{"compound": "Si2N2O", "space_group": "Cmc21", "system": "Al on Si's site next to B on Si's site, in its lowest form at each charge", "method": "HSE", "remark": "the supercell may bias an open shell's anisotropy; not checked against measurements", "E_f(strained) − E_f(unstrained) for q = -1 at EF = E_VBM, hydrostatic ΔV/V0 = -1.5% [meV]": -3, "E_f(strained) − E_f(unstrained) for q = -1 at EF = E_VBM, hydrostatic ΔV/V0 = +1.5% [meV]": 12, "ΔE_form (-2% biaxial strain, (001) plane, q = -1, EF at VBM) [meV]": -7, "ΔE_form (+2% biaxial strain, (001) plane, q = -1, EF at VBM) [meV]": 59, "change in defect formation energy at -1% strain under uniaxial stress along [100], charge state -1, Fermi level at the VBM [meV]": 8, "change in defect formation energy at +1% strain under uniaxial stress along [100], charge state -1, Fermi level at the VBM [meV]": -14}
{"compound": "am-Ga₂O₃", "system": "Ga atom (with a share of the trapped electrons; neighbours O at 1.92, 2.03, 2.10 and 2.14 Å; nearest metal Ga at 2.52 Å; 2.58 Å from the defect) at an O vacancy holding one H (charge -1; as H on metal; the missing O was bonded to 3 Ga; nearest metals Ga at 2.0 Å, Ga at 2.0 Å, Ga at 2.6 Å, Ga at 2.7 Å and Ga at 3.0 Å)", "method": "r²SCAN", "remark": "a learned potential made the glass; metals trap two of the electrons", "increase in s-electron count within the atomic sphere relative to the same atom without the defect": 0.10}